Simulation summary

H atom transfer from adsorbed SiH2CH3 to the Si-terminated C54-TiSi2(111) surface, leaving SiHCH3* was studied in optB88-vdW//rev-vdW-DF2 (remark: the same calculation in rev-vdW-DF2 missed its lab check), where its activation barrier from the adsorbed reactant equals 0.35 eV.
Within optB88-vdW//rev-vdW-DF2, PH* dissociation to H* and P* on the Ru(0001) surface (remark: the same calculation in rev-vdW-DF2 missed its lab check) is found to have an activation barrier from the adsorbed reactant of 0.14 eV.
the reaction SiH2Br* → SiHBr* + H* on Si-terminated tetragonal MoSi2(112) was studied in optB88-vdW//rev-vdW-DF2 (remark: the same calculation in rev-vdW-DF2 missed its lab check), where its activation barrier from the adsorbed reactant equals 0.75 eV.
the reaction Al(N(CH3)2)(EtCp)* → Al(EtCp)* + N(CH3)2* on Al/Co-terminated CoAl(110) was studied in RPBE//rev-vdW-DF2, where its activation barrier from the adsorbed reactant equals 0.63 eV.
Within r2SCAN+rVV10//rev-vdW-DF2, the elementary step CHCHC* → CHC* + CH* on Rh(111) at an O precoverage of 7.9 nm⁻² (slab cell with a surface area of 1.01 nm²) (remark: the same calculation in rev-vdW-DF2 missed its lab check on clean surfaces' barriers; the layer rearranges into a higher form than its reference, and a lower one may exist; the search may have missed a lower arrangement of the layer; the slab's lower magnetic state isn't used) is found to have an activation barrier from the adsorbed reactant of 1.53 eV, a reverse activation barrier from the separately adsorbed products of 1.16 eV and an energy of the transition state less that on the clean surface, both relative to the gas of 2.02 eV.
Zn(C2H5)(acac)* → Zn(C2H5)* + acac* on Cu(111) (acac: acetylacetonate) was studied in optB88-vdW//rev-vdW-DF2 (remark: the same calculation in rev-vdW-DF2 missed its lab check; the top lies below the separated reactants or products), where its activation barrier from the adsorbed reactant equals 0.28 eV and its energy of the transition state relative to the gas-phase reactant equals -1.09 eV.
the bond-breaking step that turns adsorbed C2H5 into adsorbed C2H4 plus hydrogen adatom on Al/Ni-terminated NiAl(110) was studied in optB88-vdW//rev-vdW-DF2 (remark: the same calculation in rev-vdW-DF2 missed its lab check), where its activation barrier from the adsorbed reactant equals 0.94 eV.
Mo(321): cyclo[C(CHCH3)CHCHCHCHCH]* → cyclo[C(CHCH2)CHCHCHCHCH]* + H* was studied in rev-vdW-DF2 (remark: this method missed its lab check), where its activation barrier from the adsorbed reactant equals 0.36 eV.
CHCCHC* → CHCCC* + H* on the Al-terminated θ-CuAl2(001) surface was studied in r2SCAN+rVV10//rev-vdW-DF2 (remark: the same calculation in rev-vdW-DF2 missed its lab check; the surface itself rearranges), where its activation barrier from the adsorbed reactant equals 1.14 eV.
CHCHCCCH2CHC(ads) → CCHCH2CCCHC(ads) + H(ads) on the Ir(111) surface was studied in r2SCAN+rVV10//rev-vdW-DF2 (remark: the same calculation in rev-vdW-DF2 missed its lab check), where its activation barrier from the adsorbed reactant equals 0.74 eV.
Within rev-vdW-DF2, the reaction NHNH* → 2 NH* on N-terminated ε-TaN(10-11) (remark: this method missed its lab check) is found to have an activation barrier from the adsorbed reactant of 0.92 eV and an energy of the transition state relative to the gas-phase reactant of -3.63 eV.
Within r2SCAN+rVV10//rev-vdW-DF2, the cyclo[C(CH2CH3)(SiI3)CHCHCHCH](a) → cyclo[C(CH2CH3)(SiI2)CHCHCHCH](a) + I(a) step on a CoSi2(111) slab with Si termination (remark: the same calculation in rev-vdW-DF2 missed its lab check) is found to have an activation barrier from the adsorbed reactant of 0.37 eV and an energy of the transition state relative to the gas-phase reactant of -0.46 eV.